Relaxed structures from a DFT study of a Si vacancy near the interface of pseudomorphic Si0.5Ge0.5 on Si(001)

They can include metastable forms and reference structures, such as a clean host or a free molecule. Learned potentials proposed many of the starting structures, and made any amorphous part.

A periodic cell (Ge120Si359, charge -2), relaxed in HSE06:
479
Lattice="12.174 12.174 0 -12.174 12.174 0 0 0 33.1968" pbc="T T T"
Si -0.584 1.82 0.677
Ge -1.832 5.474 0.671
Ge 1.831 6.671 0.72
Si -6.712 7.969 0.691
Si 5.462 7.968 0.691
Ge -3.061 9.164 0.707
Ge 9.114 9.162 0.705
Ge 0.626 10.311 0.705
Si -7.908 11.575 0.729
Si 4.266 11.573 0.73
Ge -4.267 12.772 0.695
Ge 7.906 12.771 0.694
Si -0.583 13.992 0.679
Si -9.131 15.196 0.736
Si 3.043 15.195 0.736
Si -5.503 16.441 0.674
Si 6.669 16.442 0.674
Ge -1.831 17.644 0.67
Ge 1.833 18.843 0.72
Ge 0.626 22.485 0.703
Ge 0.024 0.022 2.115
Ge -1.18 3.629 2.103
Si 2.412 4.816 2.116
Ge -6.104 6.113 2.056
Ge 6.07 6.112 2.056
Ge -2.391 7.319 2.137
Si 1.226 8.498 2.131
Si -7.283 9.767 2.099
Si 4.89 9.765 2.101
Si -3.698 10.964 2.133
Si 8.475 10.962 2.129
Ge 0.023 12.196 2.119
Si -8.522 13.382 2.116
Si 3.65 13.381 2.117
Ge -4.927 14.628 2.115
Ge 7.244 14.628 2.112
Ge -1.178 15.802 2.106
Si 2.413 16.988 2.117
Ge -2.39 19.49 2.133
Si 1.228 20.67 2.128
Si 0.624 4.259 3.525
Ge 4.226 5.476 3.507
Ge -4.282 6.733 3.535
Si -0.54 7.881 3.526
Ge -9.118 9.153 3.515
Ge 3.054 9.153 3.517
Si -5.497 10.368 3.516
Si 6.678 10.364 3.515
Ge -1.86 11.557 3.519
Ge 10.314 11.556 3.511
Si -10.311 12.791 3.519
Si 1.862 12.789 3.523
Si -6.733 13.965 3.525
Si 5.439 13.963 3.524
Ge -3.049 15.217 3.531
Ge 9.122 15.218 3.526
Si 0.628 16.431 3.528
Ge 4.227 17.65 3.508
Ge -4.278 18.905 3.533
Si -0.537 20.051 3.521
Ge 1.221 2.43 4.948
Si 0.022 6.066 4.893
Si 3.643 7.308 4.909
Si -4.896 8.57 4.903
Si 7.28 8.566 4.901
Ge -1.183 9.701 4.918
Si -9.707 11.01 4.911
Si 2.462 11.008 4.916
Si -6.095 12.174 4.909
Si 6.074 12.17 4.906
Si 0.028 18.239 4.893
Si 3.645 19.483 4.909
Ge -1.182 21.873 4.907
Ge -3.686 4.874 4.973
Ge -2.454 13.387 5.005
Ge 9.716 13.385 4.995
Ge 1.22 14.601 4.955
Ge -7.314 15.793 4.952
Ge 4.857 15.79 4.952
Ge -3.68 17.049 4.974
Ge 1.839 6.662 6.321
Ge -6.705 7.909 6.302
Ge 5.472 7.902 6.299
Ge -3.061 9.095 6.332
Si -7.911 11.607 6.287
Si 4.263 11.593 6.288
Si -4.331 12.795 6.344
Si 7.841 12.789 6.334
Ge 1.844 18.839 6.325
Ge -3.055 21.266 6.324
Ge 0.642 22.596 6.336
Si -0.605 1.815 6.376
Si 3.032 3.061 6.373
Ge -1.786 5.48 6.351
Ge 0.642 10.421 6.352
Si -0.602 13.99 6.392
Si 3.034 15.227 6.379
Si -5.491 16.395 6.365
Si 6.679 16.389 6.367
Ge -1.775 17.651 6.352
Si -1.192 3.624 7.722
Ge -7.323 9.788 7.713
Ge 4.845 9.773 7.715
Ge -3.623 10.993 7.741
Ge 8.543 10.987 7.729
Si -4.917 14.593 7.732
Si 7.252 14.581 7.73
Si -1.189 15.8 7.739
Si 0.004 0.04 7.785
Si 2.461 4.853 7.756
Si -2.46 7.282 7.762
Ge 1.201 8.523 7.755
Si 0.001 12.215 7.805
Ge -8.518 13.398 7.758
Ge 3.653 13.384 7.759
Si 2.462 17.024 7.759
Ge -6.096 18.224 7.766
Ge 6.077 18.226 7.764
Si -2.449 19.455 7.755
Ge 1.205 20.707 7.751
Si -4.256 6.697 9.132
Si 10.379 11.55 9.142
Ge -3.055 15.205 9.098
Ge 9.122 15.187 9.084
Si -4.24 18.869 9.119
Ge 0.614 4.237 9.152
Si 4.24 5.443 9.166
Ge -0.657 7.897 9.192
Ge 3.041 9.123 9.205
Ge -9.138 9.171 9.201
Ge -5.478 10.385 9.169
Ge 6.701 10.352 9.163
Si -1.796 11.553 9.173
Si -10.367 12.805 9.161
Si 1.818 12.784 9.18
Si 5.48 14.025 9.167
Si -6.699 14.068 9.167
Ge 0.629 16.409 9.168
Si 4.242 17.615 9.167
Ge -0.648 20.08 9.19
Ge -3.659 4.873 10.524
Si 2.404 10.98 10.547
Si 4.828 15.807 10.549
Ge -3.691 17.056 10.539
Si 1.265 2.427 10.568
Si 0.047 6.073 10.565
Ge 3.668 7.243 10.626
Ge -4.857 8.506 10.574
Ge 7.307 8.475 10.575
Si -1.252 9.748 10.575
Si -9.769 11.029 10.553
Ge 6.099 12.213 10.597
Ge -6.072 12.262 10.589
Ge -2.451 13.37 10.576
Ge 9.734 13.353 10.559
Si 1.263 14.582 10.585
Si -7.353 15.831 10.572
Si 0.034 18.249 10.571
Ge 3.662 19.445 10.594
Si -1.26 21.934 10.559
Ge -1.798 5.493 11.947
Ge -1.81 17.67 11.947
Ge 0.586 22.551 11.943
Ge -0.574 1.821 11.969
Si 2.993 3.141 11.973
Si 1.839 6.518 11.995
Si 5.547 7.765 12.012
Si -6.682 7.906 11.982
Si -3.054 9.203 11.977
Si 9.127 9.177 11.957
Ge 0.61 10.318 11.965
Ge 4.214 11.547 11.982
Ge -7.965 11.665 11.98
Si -4.268 12.845 12.043
Si 7.933 12.785 12.019
Ge -0.568 13.968 11.991
Si 3.051 15.2 11.974
Ge 6.664 16.398 11.962
Ge -5.559 16.524 12.01
Si 1.822 18.807 11.976
Ge 1.262 8.394 13.333
Ge 4.908 9.629 13.335
Ge -7.289 9.768 13.341
Si -8.549 13.534 13.349
Ge 1.225 20.664 13.342
Ge -1.211 3.664 13.425
Ge -2.471 7.352 13.369
Si -3.626 11.018 13.362
Si 8.556 10.969 13.364
Si -0.006 12.12 13.393
Si 12.159 12.17 13.393
Si 3.646 13.394 13.36
Si 7.325 14.593 13.382
Si -4.887 14.688 13.38
Ge -1.225 15.827 13.416
Si 2.436 17.009 13.368
Ge 6.058 18.263 13.416
Ge -2.491 19.512 13.376
Si 2.654 4.909 13.501
Ge 5.746 6.002 13.652
Si 0.706 4.3 14.671
Ge -10.346 12.833 14.747
Si -4.335 18.817 14.708
Si -4.273 6.711 14.792
Ge -0.605 7.931 14.809
Ge 3.187 8.713 14.803
Ge 6.732 10.341 14.776
Ge -5.479 10.511 14.778
Si -1.82 11.56 14.763
Si 10.356 11.559 14.756
Ge 1.865 12.66 14.757
Ge 5.477 13.988 14.779
Ge -6.809 14.351 14.797
Si -3.099 15.265 14.786
Si 9.087 15.253 14.773
Si 0.648 16.403 14.763
Si 4.213 17.626 14.796
Ge -0.626 20.11 14.798
Ge 3.069 21.268 14.794
Ge -2.458 13.409 16.149
Ge 1.216 2.525 16.18
Si -3.662 4.891 16.161
Ge 0.049 6.032 16.177
Si 3.867 6.702 16.175
Ge 7.331 8.444 16.185
Ge -4.88 8.574 16.177
Si -1.222 9.778 16.179
Ge 2.515 10.729 16.166
Ge -9.732 10.979 16.192
Si 6.087 12.153 16.189
Si -6.157 12.386 16.169
Ge 9.721 13.403 16.156
Ge 1.244 14.564 16.18
Si 4.866 15.838 16.173
Si -7.494 16.393 16.174
Si -3.682 17.085 16.154
Ge 0.018 18.22 16.189
Si 3.656 19.431 16.192
Si -1.224 21.956 16.186
Si -1.837 5.462 17.542
Si -5.527 16.513 17.521
Si 6.693 16.45 17.529
Si -1.861 17.628 17.548
Si -0.614 1.849 17.563
Si 3.079 3.139 17.56
Si 1.919 6.633 17.555
Si 5.464 7.813 17.554
Si -6.719 7.914 17.559
Si -3.02 9.158 17.561
Si 0.607 10.313 17.554
Si 4.293 11.517 17.56
Si -7.888 11.622 17.562
Si -4.308 12.819 17.55
Si 7.888 12.77 17.56
Si -0.617 13.993 17.568
Si 3.082 15.21 17.565
Si 1.85 18.867 17.579
Si -3.018 21.308 17.563
Si 0.585 22.538 17.565
Si -0.007 0.021 18.918
Si -1.241 3.655 18.93
Si -6.084 6.092 18.911
Si -2.424 7.304 18.896
Si 1.246 8.479 18.886
Si 4.877 9.678 18.897
Si -7.303 9.764 18.901
Si -3.67 10.981 18.901
Si 8.521 10.95 18.919
Si 0.01 12.159 18.904
Si -8.513 13.449 18.9
Si 3.663 13.362 18.904
Si 7.293 14.614 18.9
Si -4.902 14.663 18.88
Si -1.228 15.822 18.918
Si 2.448 17.033 18.925
Si -2.413 19.474 18.915
Si 1.218 20.706 18.913
Si 2.407 4.858 18.995
Si -6.039 18.269 18.984
Si 0.575 4.255 20.316
Si 4.271 5.478 20.301
Si -4.253 6.702 20.264
Si -0.59 7.892 20.256
Si 3.044 9.122 20.268
Si -9.129 9.154 20.266
Si 6.696 10.316 20.267
Si -5.478 10.35 20.271
Si -1.831 11.57 20.259
Si 10.344 11.573 20.278
Si -10.343 12.812 20.26
Si 1.829 12.777 20.267
Si -6.693 14.024 20.274
Si 5.478 13.991 20.27
Si -3.065 15.228 20.263
Si 9.111 15.215 20.28
Si 0.607 16.432 20.271
Si 4.27 17.652 20.281
Si -4.22 18.882 20.316
Si -0.596 20.082 20.28
Si -3.658 4.874 21.634
Si 3.655 7.306 21.645
Si -4.866 8.524 21.629
Si -1.215 9.731 21.608
Si 2.436 10.95 21.627
Si -9.739 10.98 21.624
Si -6.087 12.185 21.623
Si 6.088 12.157 21.621
Si -2.443 13.397 21.62
Si 9.73 13.392 21.642
Si 1.217 14.604 21.628
Si 4.871 15.819 21.634
Si 0.01 18.257 21.639
Si 3.656 19.491 21.624
Si -1.215 21.916 21.632
Si 1.206 2.431 21.653
Si -0.013 6.089 21.656
Si 7.32 8.526 21.66
Si -7.3 15.831 21.657
Si -3.635 17.043 21.653
Si -0.619 1.822 23.007
Si 3.04 3.045 23.003
Si -1.838 5.48 23.006
Si 1.825 6.698 23.002
Si -6.693 7.917 22.989
Si 5.482 7.915 23.003
Si -3.036 9.128 22.985
Si 0.604 10.347 22.982
Si -7.911 11.576 22.987
Si 4.261 11.563 22.987
Si -4.26 12.782 22.989
Si 7.906 12.773 22.994
Si -0.614 14.002 22.985
Si 3.041 15.217 22.99
Si -5.469 16.437 23.007
Si 6.694 16.435 22.996
Si -1.811 17.649 23.007
Si 1.836 18.875 22.992
Si -3.031 21.312 23.01
Si 0.611 22.531 22.988
Si -7.303 9.745 24.345
Si -3.649 10.955 24.346
Si -0.005 12.173 24.345
Si 3.652 13.39 24.348
Si 1.219 20.702 24.349
Si -1.221 3.653 24.361
Si 2.433 4.872 24.361
Si -6.09 6.089 24.353
Si 6.09 6.089 24.364
Si -2.441 7.308 24.36
Si 1.211 8.526 24.353
Si 4.87 9.742 24.356
Si 8.524 10.959 24.366
Si 12.169 12.172 24.363
Si -8.522 13.394 24.357
Si -4.863 14.606 24.357
Si 7.303 14.605 24.352
Si -1.208 15.822 24.361
Si 2.439 17.045 24.351
Si -2.427 19.478 24.361
Si 0.606 4.266 25.72
Si 4.261 5.477 25.718
Si -4.265 6.696 25.718
Si -0.612 7.917 25.718
Si -9.129 9.135 25.707
Si 3.04 9.134 25.71
Si -5.477 10.347 25.707
Si 6.695 10.347 25.718
Si -1.828 11.565 25.712
Si 10.347 11.566 25.727
Si -10.349 12.786 25.715
Si 1.823 12.785 25.705
Si -6.693 14 25.714
Si 5.477 13.999 25.711
Si -3.038 15.214 25.719
Si 9.128 15.214 25.718
Si 0.615 16.438 25.717
Si 4.261 17.651 25.714
Si -4.256 18.869 25.721
Si -0.603 20.092 25.718
Si 1.218 2.44 27.076
Si -3.655 4.866 27.077
Si -0.003 6.092 27.08
Si 3.647 7.306 27.07
Si -4.874 8.522 27.074
Si 7.304 8.52 27.078
Si -1.221 9.742 27.078
Si -9.738 10.959 27.07
Si 2.433 10.961 27.067
Si -6.086 12.172 27.07
Si 6.085 12.174 27.073
Si -2.432 13.389 27.08
Si 9.739 13.393 27.085
Si 1.222 14.611 27.073
Si -7.301 15.824 27.076
Si 4.872 15.824 27.073
Si -3.649 17.039 27.079
Si 0.003 18.264 27.078
Si 3.648 19.48 27.068
Si -1.219 21.913 27.083
Si -0.604 1.83 28.44
Si 3.046 3.047 28.436
Si -1.829 5.478 28.438
Si 1.825 6.702 28.438
Si -6.701 7.908 28.429
Si 5.474 7.907 28.43
Si -3.05 9.133 28.438
Si 9.126 9.131 28.442
Si 0.611 10.355 28.43
Si -7.913 11.566 28.43
Si 4.258 11.567 28.43
Si -4.265 12.781 28.434
Si 7.907 12.782 28.438
Si -0.602 14.001 28.435
Si 3.047 15.219 28.435
Si -5.476 16.429 28.439
Si 6.695 16.429 28.439
Si -1.824 17.651 28.438
Si 1.828 18.875 28.438
Si 0.613 22.528 28.433
Si -1.214 3.653 29.801
Si 2.44 4.875 29.796
Si 6.079 6.081 29.794
Si -2.446 7.303 29.795
Si 1.217 8.534 29.794
Si -7.307 9.735 29.783
Si 4.866 9.735 29.782
Si -3.656 10.961 29.799
Si 8.518 10.961 29.8
Si -12.161 12.179 29.797
Si 0.013 12.178 29.797
Si -8.523 13.392 29.793
Si 3.651 13.392 29.794
Si -4.874 14.6 29.802
Si 7.298 14.602 29.804
Si -1.212 15.824 29.798
Si 2.441 17.048 29.795
Si 6.078 18.256 29.793
Si -2.444 19.475 29.797
Si 1.219 20.706 29.795
Si -0.615 7.92 31.142
Si -5.492 10.348 31.149
Si 6.682 10.348 31.149
Si -1.818 11.574 31.146
Si 10.356 11.574 31.146
Si -0.613 20.092 31.143
Si 0.621 4.256 31.155
Si 4.26 5.48 31.169
Si -4.278 6.696 31.155
Si -9.125 9.134 31.155
Si 3.049 9.134 31.154
Si -10.336 12.781 31.168
Si 1.838 12.78 31.169
Si -6.709 14.001 31.164
Si 5.465 14.001 31.165
Si -3.042 15.209 31.154
Si 9.131 15.211 31.155
Si 0.622 16.428 31.154
Si 4.26 17.653 31.168
Si -4.277 18.868 31.156
Si 1.238 2.436 32.531
Si -3.691 4.855 32.502
Si 0.005 6.093 32.484
Si 3.668 7.32 32.52
Si -4.898 8.524 32.51
Si 7.275 8.522 32.51
Si -1.22 9.747 32.496
Si -9.7 10.958 32.527
Si 2.474 10.958 32.528
Si -6.119 12.164 32.513
Si 6.053 12.163 32.512
Si -2.406 13.395 32.517
Si 9.767 13.395 32.517
Si 1.238 14.608 32.531
Si -7.329 15.821 32.537
Si 4.844 15.821 32.537
Si -3.69 17.026 32.501
Si 0.006 18.264 32.483
Si 3.668 19.493 32.52
Si -1.22 21.92 32.495
